According to rigid-ion Morse (force field), ZnCa4O5 in I4 has an elastic tensor component C44 of 50.54 GPa, a ν (Hill average) of 0.261, a polycrystalline longitudinal sound velocity of 7.268 km s⁻¹, a polycrystalline shear wave velocity of 4.131 km s⁻¹ and a θ_D from the mean sound velocity of 583.8 K.
At the PET-OMat-S (machine-learned potential) level, Ca2RhIn3 in P63/mmc shows an elastic tensor component C44 of 37.03 GPa, a ν (Hill average) of 0.276, a polycrystalline longitudinal sound velocity of 3.894 km s⁻¹, a polycrystalline shear wave velocity of 2.166 km s⁻¹ and a θ_D from the mean sound velocity of 249.5 K.
According to PET-OMat-S (machine-learned potential), AuCoLa2C in P4/mmm has an elastic tensor component C44 of 18.98 GPa, a ν (Hill average) of 0.330, a polycrystalline longitudinal sound velocity of 3.979 km s⁻¹, a polycrystalline shear wave velocity of 2.003 km s⁻¹ and a θ_D from the mean sound velocity of 242.1 K.
According to SevenNet-0 (machine-learned potential), Ga6Ni4La in P-6m2 has an elastic tensor component C44 of 29.03 GPa, a highest Gamma-point phonon wavenumber of the calculated cell of 218.5 cm-1, a ν (Hill average) of 0.393, a polycrystalline longitudinal sound velocity of 4.437 km s⁻¹, a polycrystalline shear wave velocity of 1.864 km s⁻¹ and a θ_D from the mean sound velocity of 252.2 K.
At the DFT (PBEsol) level, AuRb5O2Te in P4/mmm shows an elastic tensor component C44 of 6.66 GPa, a highest Gamma-point phonon wavenumber of the calculated cell of 585.4 cm-1, a ν (Hill average) of 0.302, a polycrystalline longitudinal sound velocity of 2.855 km s⁻¹, a polycrystalline shear wave velocity of 1.519 km s⁻¹ and a θ_D from the mean sound velocity of 157.6 K.
According to PET-OMAD-S (machine-learned potential), TaAg8 in I4/mmm has an elastic tensor component C44 of 62.90 GPa, a highest Gamma-point phonon wavenumber of the calculated cell of 159.2 cm-1, a ν (Hill average) of 0.385, a polycrystalline longitudinal sound velocity of 3.809 km s⁻¹, a polycrystalline shear wave velocity of 1.646 km s⁻¹ and a θ_D from the mean sound velocity of 216.5 K.
At the PET-OMat-S (machine-learned potential) level, Nb2TaTiN4 in P4mm shows an elastic tensor component C44 of 71.06 GPa, a ν (Hill average) of 0.318, a polycrystalline longitudinal sound velocity of 7.040 km s⁻¹, a polycrystalline shear wave velocity of 3.636 km s⁻¹ and a θ_D from the mean sound velocity of 550.5 K.
At the MACE-MPA-0 (machine-learned potential) level, AgCo2 in P-3m1 shows an elastic tensor component C44 of 38.68 GPa, a ν (Hill average) of 0.336, a polycrystalline longitudinal sound velocity of 4.940 km s⁻¹, a polycrystalline shear wave velocity of 2.455 km s⁻¹ and a θ_D from the mean sound velocity of 345.4 K.